Simulation summary

With r2SCAN+rVV10, we obtain for Fm-3m Pt(110) on Pm-3m ScRh3(110), fit 3 a work of separation of 5.66 J/m², a shortest distance across of 2.71 Å and a contact potential of 1.64 eV.

Calculations on Fm-3m AgCl(111) on R-3m SnSb2Te4(0001) with r2SCAN+rVV10 with HSE06 band edges yield a valence offset (film less substrate) of -0.396 eV and a conduction offset (film less substrate) of 1.74 eV.

With r2SCAN+rVV10 with HSE06 band edges, we obtain for FePt(100) (P4/mmm) on Te(10-10) (P3_121) (remark: this method failed a lab check: a barrier's change between two metals on one substrate) an electron barrier of 0.408 eV and a hole barrier of 0.00379 eV.

Calculations on I4/mmm Sr4As2O(001) on P63/mmc MoSe2(0001) with r2SCAN+rVV10 yield a work of separation of 0.493 J/m², a shortest distance across of 3.15 Å and an interface dipole of -0.914 eV.

With r2SCAN+rVV10 with HSE06 band edges, we obtain for Fm-3m TiN(100) on P213 RuGe(100) (remark: this method failed a lab check: a barrier's change between two metals on one substrate) an electron barrier of 0.355 eV and a hole barrier of 0.195 eV.

Calculations on CdTe(110) (F-43m) with a TaB2(10-12) (P6/mmm) overlayer with r2SCAN+rVV10 yield a shortest distance across of 2.33 Å and an interface dipole of -0.0243 eV.

With r2SCAN+rVV10, we obtain for Pbam Bi2Al4O9(100) on Fd-3m MgAl2O4(110) a work of separation of 1.31 J/m², a shortest distance across of 1.82 Å and an interface dipole of -1.28 eV.

Calculations on P-4m2 AlGaAs2(001) [zincblende (100)] on Fm-3m NiO(100) with r2SCAN+rVV10 yield a work of separation of 1.11 J/m², a shortest distance across of 1.95 Å and an interface dipole of 0.893 eV.

With r2SCAN+rVV10, we obtain for CaMg2Bi2(0001) (P-3m1) with a CoPt(101) (P4/mmm) overlayer a shortest distance across of 2.61 Å and an interface dipole of 1.75 eV.

With r2SCAN+rVV10, we obtain for Ge(110) (Fd-3m) with a HgF2(110) (Fm-3m) overlayer, fit 2 a work of separation of 2.31 J/m², a shortest distance across of 1.79 Å and an interface dipole of 0.834 eV.

Calculations on MoTeSe on MoS2 with r2SCAN+rVV10 yield a binding energy of 17.6 meV/Å², a spacing of 3.44 Å and an interface dipole of -0.0177 eV.

With r2SCAN+rVV10, we obtain for a film of Ru(0001) on YF3(001) (remark: this method failed a lab check: a work of adhesion's change between two substrates) a work of separation of 0.820 J/m², a work of adhesion (at most twice the metal's surface energy) of 0.824 J/m² and a contact angle of 138 degrees.

Calculations on P-3m1 TiS2(0001) on Pm-3m BaSnO3(100) with r2SCAN+rVV10 with HSE06 band edges yield a valence offset (film less substrate) of 0.677 eV and a conduction offset (film less substrate) of -1.29 eV.

Calculations on TaC(100) (Fm-3m) on BaO(100) (Fm-3m) with r2SCAN+rVV10 with HSE06 band edges (remark: this method failed a lab check: a barrier's change between two metals on one substrate) yield an electron barrier of 0.516 eV and a hole barrier of 2.71 eV.

With r2SCAN+rVV10, we obtain for LaSeF(10-12) (P6_3/mmc) with a Cu(111) (Fm-3m) overlayer, fit 2 a shortest distance across of 2.30 Å and an interface dipole of 1.74 eV.

With r2SCAN+rVV10, we obtain for P4/nmm InBi(001) on Fm-3m BaSe(100) (remark: this method failed a lab check: work of separation) a work of separation of 0.332 J/m².